Computed values

trigonal Rb<sub>3</sub>K<sub>3</sub>Cd<sub>6</sub>As<sub>5</sub>P (P31m, #157) | r2SCAN (remark: doubtful: the gap is so narrow that the bands may be inverted) | directional harmonic mean hole mass ⟨1/m<sub>h</sub>*⟩⁻¹ 0.056 m0
monoclinic ordered K<sub>2</sub>PdTe<sub>1.5</sub>Se<sub>0.5</sub> (Cm, #8) | r2SCAN (remark: doubtful) | directional harmonic mean hole mass ⟨1/m<sub>h</sub>*⟩⁻¹ 1.723 m0
orthorhombic ordered Cd<sub>0.25</sub>Zn<sub>0.75</sub>Te (Pmm2, #25) | optB88-vdW | directional harmonic mean hole mass ⟨1/m<sub>h</sub>*⟩⁻¹ 0.192 m0
Cd2SePo (I-42d) | r2SCAN | directional harmonic mean hole mass ⟨1/m<sub>h</sub>*⟩⁻¹ 0.084 m0 | Hill shear modulus 13.20 GPa | VRH-averaged elastic modulus E 35.88 GPa | C<sub>11</sub> 52.88 GPa | C<sub>12</sub> 37.10 GPa | C<sub>13</sub> 37.47 GPa
orthorhombic ordered Cd<sub>0.8</sub>Zn<sub>0.2</sub>S (Imm2, #44) | SG4 | directional harmonic mean hole mass ⟨1/m<sub>h</sub>*⟩⁻¹ 0.323 m0
monoclinic Cd<sub>2</sub>Zn<sub>4</sub>S<sub>3</sub>Se<sub>3</sub> (Cm, #8) | PBEsol | directional harmonic mean hole mass ⟨1/m<sub>h</sub>*⟩⁻¹ 0.260 m0 | median optical excitation energy 5.464 eV
triclinic Ba<sub>2</sub>Zn<sub>2</sub>PSbO (P1, #1) | PBEsol (remark: doubtful: it relaxed to a cell whose proportions differ from the given one's by over 8%) | directional harmonic mean hole mass ⟨1/m<sub>h</sub>*⟩⁻¹ 0.232 m0
monoclinic Sn<sub>2</sub>PtS<sub>5</sub>Se (Cm, #8) | r²SCAN+D3(BJ) (remark: doubtful) | directional harmonic mean hole mass ⟨1/m<sub>h</sub>*⟩⁻¹ 0.726 m0
orthorhombic ordered Hf<sub>1.5</sub>Zr<sub>0.5</sub>N<sub>2</sub>O (Amm2, #38) | mTASK (remark: doubtful) | directional harmonic mean hole mass ⟨1/m<sub>h</sub>*⟩⁻¹ 0.713 m0
Cu2LaSbO2SSe (Imm2) | r2SCAN | directional harmonic mean hole mass ⟨1/m<sub>h</sub>*⟩⁻¹ 1.135 m0 | mixing enthalpy with respect to P4mm Cu<sub>2</sub>Sb<sub>2</sub>O<sub>2</sub>SSe and P4mm Cu<sub>2</sub>La<sub>2</sub>O<sub>2</sub>SSe -52.56 meV per atom
monoclinic PdSiS<sub>3</sub> (C2/m, #12) | TASK | directional harmonic mean hole mass ⟨1/m<sub>h</sub>*⟩⁻¹ 1.630 m0 | median optical excitation energy 5.838 eV
monoclinic ordered YSc<sub>2</sub>Al<sub>1.5</sub>In<sub>0.5</sub>N<sub>5</sub> (C2/m, #12) | r2SCAN | directional harmonic mean hole mass ⟨1/m<sub>h</sub>*⟩⁻¹ 0.565 m0 | mixing enthalpy with respect to C2/m YSc<sub>2</sub>In<sub>2</sub>N<sub>5</sub> and C2/m YSc<sub>2</sub>Al<sub>2</sub>N<sub>5</sub> 9.245 meV per atom
Li4Pb2SnGeS4Se4 (P2) | PBEsol | directional harmonic mean hole mass ⟨1/m<sub>h</sub>*⟩⁻¹ 0.565 m0
monoclinic ordered W<sub>0.5</sub>Mo<sub>0.5</sub>S<sub>0.5</sub>Se<sub>1.5</sub> (P2<sub>1</sub>/m, #11), two-dimensional (2D) nanosheet, layer count 2 | rev-vdW-DF2 | directional harmonic mean hole mass ⟨1/m<sub>h</sub>*⟩⁻¹ 1.186 m0
tetragonal Ta<sub>2</sub>NbSe<sub>12</sub>I (P-42<sub>1</sub>c, #114) | HISS | directional harmonic mean hole mass ⟨1/m<sub>h</sub>*⟩⁻¹ 0.946 m0
triclinic LaIn<sub>2</sub>ScO<sub>6</sub> (P1, #1) | PBEsol (remark: doubtful) | directional harmonic mean hole mass ⟨1/m<sub>h</sub>*⟩⁻¹ 3.510 m0